[DD-PBE0 on HSE06 geometries] tetragonal rutile tin dioxide, Tc_Sn, charge +1, spin 1, about C2h symmetry, nucleus: Sn with 6 O at 2.05 to 2.13 Å, 3.2 Å from the atom with the most spin, mean of 2 alike: net unpaired spin inside the atomic Voronoi polyhedron = 0.014 electrons
[optB88-vdW//rev-vdW-DF2] N2H4(ads) on N(CH3)2-precovered Mo(321) with a N(CH3)2 areal density of 3.6 × 10^14 cm⁻², 1.11 nm² cell (remark: the same calculation in rev-vdW-DF2 missed its lab check on clean surfaces): adsorption energy (negative values indicate binding) = -1.18 eV, weakening of adsorption relative to the clean surface (positive if weaker) = 0.67 eV
[rev-vdW-DF2] PF2 adsorbed on Al-terminated Ni2Al3(10-11) (remark: this method missed its lab check; some starts fell apart, so it may be short-lived): formation energy E_f with respect to gaseous HF, PH3 and H2 = -1.89 eV
[G0W0@ωB97X-D3(BJ)//ωB97X-D3(BJ)] gaseous Ni(MeCp)(OH), name: hydroxo(methylcyclopentadienyl)nickel (remark: not checked against measurements): electron binding energy of occupied level 25, numbered downward from the highest with degenerate levels taken together = 17.1 eV, electron binding energy of occupied level 26, numbered downward from the highest with degenerate levels taken together = 18.1 eV, electron binding energy of occupied level 27, numbered downward from the highest with degenerate levels taken together = 18.4 eV, electron binding energy of occupied level 28, numbered downward from the highest with degenerate levels taken together = 21.7 eV, electron binding energy of occupied level 29, numbered downward from the highest with degenerate levels taken together = 22.8 eV, electron binding energy of occupied level 30, numbered downward from the highest with degenerate levels taken together = 24.2 eV
[HSE06 on r²SCAN+rVV10 geometries] zinc blende Zn0.67Mg0.33O with Se on 8.33% of the anion sites, stress-free, one quasi-random Zn32Mg16O44Se4 cell (remark: not checked against measurements): E_VBM − E_VBM(wurtzite), aligned at the anions = 0.68 eV, CBO with respect to the wurtzite phase (anion-aligned, positive if higher than in wurtzite) = -0.14 eV
[RPBE on rescaled PBEsol geometries] Pt (Fm-3m), (11 -1 1) surface, unreconstructed, vicinal to (100) (remark: not checked against measurements): surface energy σ = 1.59 J/m²
[GGA-PBEsol] Ga,V-codoped polar orthorhombic ZrO2 (Pca2₁) with 3.12% Ga and 3.12% V on the cation sites, stress-free, one quasi-random Zr30GaVO64 cell, uniform polarization reversal with the polar and spacer layers swapping roles (remark: not checked against measurements): ΔEsw (switching barrier) = 19.9 meV per formula unit, total energy change on polarization reversal with the dopant configuration frozen = -0.6 meV per formula unit, spontaneous polarization Ps (half the switched charge along c) = 47.4 μC/cm²
[r²SCAN+rVV10] MoSSe homobilayer with atomic sequence S-Mo-Se-Se-Mo-S from the bottom, on the sliding pathway from AbA BcB to AbA CaC, under a vertical pressure of 8 GPa, sites lettered from the bottom, anions in capitals (remark: this method missed its lab check): shear domain wall width (Frenkel-Kontorova model) = 2.10 nm
[r²SCAN+rVV10] otherwise H-terminated Ge(110), reaction I* + H* → HI(g) (recombinative desorption) at two top atoms that face each other across a trough (Ge-I and Sn-H), 1.36 nm² cell: zero-point vibrational energy (ZPVE) correction to the reaction energy for forming the separated products = -0.07 eV
[r²SCAN+rVV10//rev-vdW-DF2] reaction SiH2I2* → SiH2I* + I* on Si-terminated tetragonal MoSi2(112) precovered with 3.6 (Cp) per nm², 1.65 nm² cell (remark: the same calculation in rev-vdW-DF2 missed its lab check on clean surfaces' barriers; the layer rearranges into a higher form than its reference, and a lower one may exist; the search may have missed a lower arrangement of the layer; the clean surface's cell may differ in width): transition-state energy relative to that on the clean surface, both referenced to the gas phase = 1.05 eV
[optB88-vdW on rev-vdW-DF2 geometries] bare (110) surface of NiAl, ordered monolayer of the phosphonic acid C4H11O3P (R-PO(OH)2 → RPO3H* + ½ H2, R = butyl), 3.46 molecules per nm², 2 per cell (remark: this kind of calculation missed its lab check; such changes were mostly too negative; noisy by about 0.05 eV): work function shift ΔΦ on coating = -1.71 eV
[r²SCAN+rVV10] single hafnium adatom at a close-packed step of W(110) (remark: the program warned about an electronic state; the slab's magnetism may be an artefact): step-foot site energy referenced to the terrace = -0.946 eV
[HSE06 ΔSCF on r²SCAN+rVV10 geometries] hydroxylated w-ZnO(0001) with a bridging OH coverage of 5.6 nm⁻², surface O atom (bonded to 2 H and Zn; donating an H bond to O; 0.6 Å above the adsorbate-free surface's top heavy atom) beside intact adsorbed CO2, coverage 0.92 per nm² (remark: the slab has an unscreened polarization field; the slab's own field lowers the top's lines by roughly 0.2 eV against the substrate's; a bond of the surface opens): O 1s core ionization energy (relative to the vacuum level of the surface with no adsorbate, calibrated using one experimental peak) = 536.54 eV, O 1s CLS relative to the substrate component = 3.42 eV
[harmonic transition-state theory on RPBE//rev-vdW-DF2] surface reaction CH3CH2OH_ads → CH2CH2OH_ads + H_ads on Ir(111) with 2.9 × 10¹⁴ cm⁻² of preadsorbed PF3, 1.03 nm² cell: log10 of the forward rate constant in s⁻¹ at 200 °C = 1.6, log10 of the forward rate constant in s⁻¹ at 300 °C = 3.4, log10 of the forward rate constant in s⁻¹ at 400 °C = 4.6, log10(k_rev/s⁻¹) at 300 °C, per site at unit coverages = 6.9
[rev-vdW-DF2] hydroxylated α-Al2O3(0001) surface with 15.3 bridging OH groups per nm², band of the O-H stretch of hydrogen-bonded OH bonded to two Al (the lower in wavenumber of 2 such; 2 modes per cell) at the reacting site before the step O-SiMe3* + TiCl4 → O-TiCl3* + SiMe3Cl (earlier: SiMe3(NMe2) binds at O-H and loses NMe2 as HNMe2), 1.4 nm² cell (remark: such values missed their lab check in r2SCAN+rVV10): harmonic vibrational frequency (intensity-weighted average) = 3434 1/cm
[optB86b-vdW on r²SCAN geometries] hexagonal ZrB2 (zirconium diboride) (P6/mmm), vacancy-mediated Fe diffusion, on Zr's site, paired with a vacancy of Zr (remark: the same calculation in r2SCAN missed its lab check; may not be converged with the cell's size): Q at fixed vacancy concentration = 4.59 eV